We ran rev-vdW-DF2 on RuO4* on Si-precovered Ru(10-15), 5.9 Si nm⁻² (1.35 nm² surface supercell) and found that its shortest adsorbate-surface Ru-Ru bond length is 2.51 angstrom, its closest Ru(ads)–Si(surf) contact is 2.96 angstrom, its closest O(ads)–Ru(surf) contact is 1.93 angstrom, its closest O(ads)–Si(surf) contact is 1.64 angstrom and its longest Ru–O bond in the adsorbed species is 2.18 angstrom.
When P incorporated on an interfacial Ru lattice site in a commensurate RuAl(110)/Ti(0001) heterostructure (substitutional solute, most open Ru site, 1.26 nm² of interface per solute atom, 10:18 commensurate surface cells, in-plane rotation 5.3°, titanium strained -2.2% and -4.2%) is calculated with r2SCAN meta-GGA (remark: not checked against measurements; an idealized interface, with no sites tried inside the Ti), the segregation energy relative to a substitutional site in bulk RuAl (negative = favorable segregation) is -0.18 eV.